compound, case, method, remark, result
non-crystalline InGaZnO4, "Zn atom (neighbours O at 1.87, 1.99, 2.00 and 2.02 Å; H at 1.84 Å; nearest metal Zn at 2.82 Å; 1.84 Å from the defect) at an O vacancy holding two H (charge +1; as two H on metals; the missing O was bonded to 2 In, 1 Ga and 1 Zn; nearest metals Ga at 2.1 Å, In at 2.2 Å, Zn at 2.3 Å, In at 2.5 Å and Zn at 3.2 Å)", HSE06 on r2SCAN geometries, a learned potential made the glass; the structure isn't a minimum in HSE06; the isotropic part lacks core polarization; this form is never the stable one in HSE06, isotropic value of the ⁶⁷Zn hyperfine A tensor -58.9 MHz; smallest-magnitude principal value of the ⁶⁷Zn hyperfine tensor -49.7 MHz; principal ⁶⁷Zn HFCC (middle in magnitude) -52.4 MHz; principal ⁶⁷Zn hyperfine coupling constant of largest magnitude -74.5 MHz
amorphous Ga-Zn oxide (Ga:Zn = 1:1), metal with the most spin at an O vacancy (charge +1), LAK on r2SCAN geometries, not checked against measurements; a learned potential made the glass; the isotropic part lacks core polarization; such forms are almost never the stable ones; some sites may ionize in a larger cell, isotropic ⁶⁷Zn hyperfine coupling (mean over 9 sites where that is Zn) 355 MHz; isotropic ⁶⁷Zn hyperfine coupling (lowest of 9 sites where that is Zn) 128 MHz; isotropic ⁶⁷Zn hyperfine coupling (highest of 9 sites where that is Zn) 630 MHz; scatter (1σ) of the isotropic ⁶⁷Zn hyperfine coupling (over 9 sites where that is Zn) 138 MHz
"gallium zinc oxide (amorphous, 1 Ga per 5 Zn)", "Zn atom (neighbours O at 1.93, 1.94 and 2.04 Å; nearest metal Zn at 2.71 Å; 1.97 Å from the defect) at an O vacancy (charge +1; the missing O was bonded to 4 Zn; nearest metals Zn at 1.8 Å, Zn at 2.0 Å, Zn at 2.2 Å, Zn at 2.7 Å and Zn at 3.6 Å)", LAK on r2SCAN geometries, not checked against measurements; a learned potential made the glass; the isotropic part lacks core polarization; this form is never the stable one in HSE06, isotropic value of the ⁶⁷Zn hyperfine A tensor 177 MHz; smallest-magnitude principal value of the ⁶⁷Zn hyperfine tensor 165 MHz; principal ⁶⁷Zn HFCC (middle in magnitude) 168 MHz; principal ⁶⁷Zn hyperfine coupling constant of largest magnitude 197 MHz